At the r²SCAN level, a Zn atom (bonded to 4 O; to 5 O without the defect; 1.88 Å from the defect) at an O vacancy (charge 0; the missing O was bonded to 2 In and 2 Zn; nearest metals Zn at 1.5 Å, Zn at 1.9 Å, In at 1.9 Å, In at 2.4 Å and Ga at 3.5 Å) in melt-quenched amorphous InGaZnO₄ (quench rate 270 K/ps) (remark: not checked against measurements; a learned potential made the glass; with the core hole its sign may differ) shows an initial-state ΔBE(Zn 1s) vs. the Zn mean in the defect-free film of 0.64 eV and a Zn 1s BE shift (initial state only, same atom, defective minus pristine) of 0.58 eV. According to r²SCAN, a Zn atom (bonded to 4 O; 3.08 Å from the defect) at an O vacancy holding one H (charge -1; as H on metal; the missing O was bonded to 1 In and 3 Zn; nearest metals Zn at 1.5 Å, Zn at 1.8 Å, In at 2.0 Å, Zn at 2.5 Å and Zn at 3.1 Å) in In-Zn-O in the amorphous phase (In:Zn at. ratio 1:3) (remark: not checked against measurements; a learned potential made the glass; it may ionize in a larger cell; metals trap two of the electrons, and in HSE06 such forms are almost never as stable as charge +1; without the cell's charged background, about 0.2 eV higher per unit of positive charge; with the core hole its sign may differ) has an initial-state ΔBE(Zn 1s) vs. the Zn mean in the defect-free film of 0.26 eV and a Zn 1s BE shift (initial state only, same atom, defective minus pristine) of 0.09 eV.